Simulation summary

With r²SCAN, we obtain for IrRhSb (Pnma) a compression modulus of 189 GPa. Calculations on CuLiF6 (R-3) with r2SCAN+rVV10 yield a compression modulus of 37 GPa. Calculations on Au7Ir3Zr5 (Cm) with r²SCAN yield a compression modulus of 171 GPa. Calculations on GeSi7 (P63mc) with r²SCAN yield a compression modulus of 94 GPa. When HfPbO3 (orthorhombic perovskite, Pbam) is measured, the bulk modulus is 142 GPa. With r²SCAN, we obtain for HfPbO3 (P21/c) a compression modulus of 50 GPa. With r²SCAN, we obtain for HgPd9Ca2 (P4/mmm) a compression modulus of 122 GPa. With r2SCAN+rVV10, we obtain for HgRbF3 (Pnma) a compression modulus of 57 GPa. Calculations on Cs2Ag3Cu3Ge8Si6S24 (R3) with r2SCAN+rVV10 yield a compression modulus of 41 GPa. With r2SCAN+rVV10, we obtain for SnCd2GeN4 (I-42m) a compression modulus of 152 GPa. With r2SCAN+rVV10, we obtain for Mg2Yb6Sb2Te5 (R-3m) a compression modulus of 45 GPa. Calculations on Mo2WTe6 (P21/m) with r2SCAN+rVV10 yield a compression modulus of 40 GPa. With r²SCAN, we obtain for AgSbO3 (R-3c) a compression modulus of 179 GPa. With r²SCAN, we obtain for Al4Be3O9 (P-1) a compression modulus of 206 GPa. With r²SCAN, we obtain for Pd3Pb3Bi4 (P4/m) a compression modulus of 66 GPa. Calculations on Sc2ZrRe3Os2 (R-3m) with r²SCAN yield a compression modulus of 230 GPa. Calculations on Nb4Ta14NaS4 (P4/mmm) with r²SCAN yield a compression modulus of 95 GPa. Calculations on Cu29O16 (R-3m) with r²SCAN yield a compression modulus of 82 GPa. With r²SCAN, we obtain for MgSnO2(OH)2 (C2/m) a compression modulus of 96 GPa. With r2SCAN+U, we obtain for MoHgO4 (C2/c) a compression modulus of 73 GPa. Calculations on Mo6La2S9 (P-1) with r²SCAN yield a compression modulus of 70 GPa. With r²SCAN, we obtain for NiIrSi4 (Aea2) a compression modulus of 190 GPa. With r2SCAN+rVV10, we obtain for LiAl7As6S2 (Pmc21) a compression modulus of 66 GPa. With r²SCAN, we obtain for Ta2MoN3 (P-62m) a compression modulus of 357 GPa. With r²SCAN, we obtain for Ti3GaTl9O12 (P1) a compression modulus of 17 GPa.